DFT results

At the r2SCAN meta-GGA level, Ca4CI4 (I4/mmm, No. 139) (pressure: 3 GPa) shows a unit cell dimension a of 5.291 Å, a cell length c of 17.87 Å, a ρ of 4.514 g/cc, a mean NN distance of 2.882 Å, a smallest first-neighbour distance of iodine of 3.228 Å and a d_max from I to its first coordination shell of 3.265 Å. At the r2SCAN meta-GGA level, Cu3Sn (P-6m2, No. 187) (remark: doubtful: it includes the strain energy of another functional's geometry) shows a formation enthalpy of 0.37 eV atom⁻¹. Experimentally, Cu3Sn (ε) has a formation enthalpy of -33 kJ/mol (298 K). At the DFT (PBE) level, Li3Cd (Fm-3m, No. 225) (in the unit cell of Li3Pt) shows a D(E) averaged from about 0.2 eV below to about 0.2 eV above EF of 0.383 states/eV per atom and a mean Fermi velocity ⟨vF⟩ of 8.478 10⁵ m/s. At the DFT (PBE) level, PbSnSTe (R3m, No. 160) (+1.2% biaxial strain parallel to (0001)) shows an energy difference ΔE with respect to the unstrained lattice of 1.901 meV per atom and an average in-plane stress (tensile positive) of 0.819 GPa. At the BLYP level, vacancy-ordered double perovskite Rb2ZrCl6 shows a G_VRH of 5.29 GPa, an isotropic Young's modulus in the Voigt–Reuss–Hill (VRH) scheme of 13.66 GPa, an elastic modulus C11 of 17.08 GPa, an elastic modulus C12 of 7.82 GPa and an elastic modulus C44 of 5.78 GPa. According to DFT (PBEsol), MgV2O4 (I41/amd) (+1% biaxial strain in the (001) plane) has a D(E) averaged from about 0.4 eV below to about 0.4 eV above EF of 0.652 states/eV per atom, an energy difference ΔE with respect to the unstrained lattice of 1.415 meV per atom and an average in-plane stress (tensile positive) of 2.046 GPa. At the r²SCAN+D3(BJ) level, InGa2Al3P6 (P31m) shows a me* of 0.31 m₀. According to DFT (PBEsol), In4GaP4As (Cm, No. 8) has a unit cell dimension a of 21.45 Å, a unit cell dimension b of 4.118 Å, a cell length c of 5.824 Å, a ρ of 4.881 g/cc, a mean NN distance of 2.481 Å and a lattice angle β of the conventional cell of 105.7 °.